DFT results

Formula, Symmetry, System, Theory, Remark, E_f [eV]
RbLuO2 (rubidium lutetium oxide), P6_3/mmc, "neutral interstitial Cu atom, 32-atom supercell, elemental reference states", MACE-MPA-0 (machine-learned potential), doubtful, 3.2
Ba2ZnGa4Ge3 (barium zinc gallium germanide), P-4m2, "neutral antisite Zn on the Ge sublattice (4-fold site), 30-atom supercell, elemental reference states", r2SCAN, -, -0.1
In2GaSe2S, P3m1, "neutral vacant Ga site (site 1 of 2), 36-atom supercell, elemental reference states", HSE06+D3(BJ), doubtful: it includes the strain energy of another functional's geometry, 2.8
La4Cu3S4O4, Fmm2, "neutral vacant O site (site 2 of 2), 30-atom supercell, elemental reference states", HSE06, doubtful: it includes the strain energy of another functional's geometry, 2.1
In2Ga2Al3Sb7, Imm2, "neutral Sb-on-In antisite, 28-atom cell, from the pure elements", mBEEF, doubtful: it includes the strain energy of another functional's geometry, 1.7
Zr8N2O, C2/m, "neutral vacant Zr site (12-fold site), 33-atom supercell, elemental reference states", BEEF-vdW, doubtful: it includes the strain energy of another functional's geometry, 2.6
BaOsCoO6 (barium osmium cobalt oxide), P312, "neutral interstitial Ba, 27-atom supercell, elemental reference states", r2SCAN, doubtful, -2.3
Ti2PtNiSi2 (titanium platinum nickel silicide), R3m, "neutral vacant Si site (4-fold site), 24-atom supercell, elemental reference states", WC, doubtful: it includes the strain energy of another functional's geometry, 4.1
Hf3Zr3TiN8 (hafnium zirconium titanium nitride), R-3m, "neutral antisite Zr on the Hf sublattice, 30-atom supercell, elemental reference states", HSE06, doubtful: it includes the strain energy of another functional's geometry, 0.0
Si4C3Ge, Pm, "neutral C-on-Si antisite (next to 3 C and 1 Ge), 32-atom cell, from the pure elements", optB88-vdW, doubtful: it includes the strain energy of another functional's geometry, 2.0
ZrTi2N3 (zirconium titanium nitride), P-3m1, "neutral interstitial H atom, 48-atom supercell, elemental reference states", PET-OMAD-S (machine-learned potential), -, 1.5
In-Sn-Bi compound In9SnBi2, P4/mmm, "neutral antisite Sn on the In sublattice (site 3 of 4), 24-atom supercell, elemental reference states", SevenNet-l3i5 (machine-learned potential), doubtful: it relaxed to a cell whose proportions differ from the given one's by over 8%, 0.0